Task: estimate the r²SCAN result for cleavage on the (110) plane of Mo in Im-3m (cut between atomic planes 2.23 Å apart).
Answer: density of broken bonds 57.0 per nm² and longitudinal elastic stiffness along the plane's normal 427 GPa

Task: estimate the ωB97M-V//r²SCAN+rVV10 result for the etch step (*O)2Si(OH)2 + H3PO4(g) → (*O)Si(OH)2(OPO(OH)2) + *OH (H3PO4 breaking the Si-O back bond; once the site has reacted with 1 H2O) on hydroxylated (101) surface of α-cristobalite SiO2 with 4.9 single silanol groups nm⁻² (1.63 nm² surface cell) (remark: r2SCAN+rVV10 missed its lab check on barriers; a higher saddle may lie on the way; the saddle may be that of another motion).
Answer: activation barrier (from the adsorbed state) 1.26 eV, transition-state energy (relative to the separated reactants) -0.18 eV and reverse barrier 0.57 eV

Q: What does ωB97M-V//ωB97X-D3(BJ) give for the gas-phase dissociative electron attachment e⁻ + TiCp(OMe)2 → TiCp(OMe) + OCH3⁻ (remark: not checked against measurements)?
A: The thermochemical threshold energy at 0 K is 2.87 eV.

Task: estimate the DD-PBE0 on HSE06 geometries result for the divacancy (V_Si–V_Si) in Si (elemental silicon) (charge +1, spin 1/2, about C2h symmetry, nucleus: Si with 4 Si at 2.35 to 2.37 Å, 3.8 Å from the atom with the most spin, mean of 2 alike) (remark: the ground state is unsure; not the lowest state that a search found).
Answer: net spin on the atom (in its Voronoi cell) 0.024 electrons

Task: estimate the binary-encounter-Bethe (BEB) theory on Hartree-Fock orbitals with an ωB97M-V threshold result for gaseous MoO (name: molybdenum monoxide) (remark: not checked against measurements; Hartree-Fock's electronic state may differ from DFT's).
Answer: peak total electron-impact ionization cross section 6.58 Å² and electron energy at the peak of the ionization cross section 72 eV

Task: estimate the one-shot HSE06 on r²SCAN+rVV10 orbitals and geometries result for a vacuum-separated Hf0.5Zr0.5O2 (011) slab containing 8 cation planes and constructed from the non-centrosymmetric orthorhombic structure (space group Pca2_1) (polar axis: c, ordering: alternate Hf and Zr planes, adsorbates per 37 Å²: 2 OH⁻ on positive face, 2 H⁺ on negative face) (remark: this method missed its lab check; sensitive to the arrangement of H; the k-mesh can miss a band edge).
Answer: ionisation energy (from the bulk band edge, polarization's positive face) 6.86 eV and ionisation energy (from the bulk band edge, polarization's negative face) 6.01 eV

Q: What does PBE0-D3(BJ)/SMD//B3LYP-D4 give for Si-N bond breaking by HF(aq) plus H3O⁺(aq) in SiBN modeled as a Si(OH)3-NHBH2 cluster (3 additional explicit water molecules, 1 M preassociated etchant, associative pathway) (remark: this method missed its lab check; the change with temperature is unreliable; ωB97M-V's Si-N barriers are far below those from measured etch rates)?
A: The log10 of the Eyring rate per bond in s⁻¹ (80 °C, 1 mol/L of preassociated etchant) is 1.7.

Q: What does HSE give for an O dangling bond (backed by one Si) near the interface of SiO2 on Si(110) (5.8 Å from interface 1 on the amorphous SiO2 side) (remark: one site in one model; this method missed its lab check)?
A: The isotropic O-17 hyperfine coupling of the atom with the most spin (charge state 0) is -33.9 MHz.

Task: estimate the GGA-PBEsol result for rs-AlN with 8.33 cation% B and 8.33 cation% Lu (relaxed lattice parameters and positions (zero stress), one Al40B4Lu4N48 SQS, no configurational averaging) (remark: not checked against measurements).
Answer: lattice constant a 4.133 Å

Task: estimate the rev-vdW-DF2 result for the surface reaction CH2OH(a) → CH2(a) + OH(a) over Ni-terminated Ni2Si(100) (δ phase, axes b < a < c) (remark: not checked against measurements).
Answer: reaction energy (each species adsorbed separately) -0.71 eV

Q: What does vdW-DF2 give for SiMe3(OMe) adsorbed on bare θ-TaN(0001), ending in Ta (molecularly adsorbed at 1.12 per nm²) (remark: the surface is metastable, as it has a lower form; at best metastable, as a reacted form is lower in r2SCAN+rVV10)?
A: The shortest bond from adsorbate O to surface Ta is 2.49 Å.

Q: What does r²SCAN molecular dynamics give for one impact of a neutral 15 eV Ar atom on fluorinated monoclinic HfO2(-111), with 18.3 F per nm² (incident along the normal, aimed at a point 0.1 Å from the highest Hf atom, on a line that passes 0.54 Å from F 1.8 Å above the top and 0.10 Å from Hf at the top, slab at 0 K) (remark: one trajectory, not a mean)?
A: The greatest depth of the Ar (below the host's highest atom, negative above it) is -1.97 Å, the closest approach of the projectile to any F atom is 1.71 Å, the closest approach of the projectile to any Hf atom is 2.45 Å and the closest approach of the projectile to any O atom is 2.34 Å.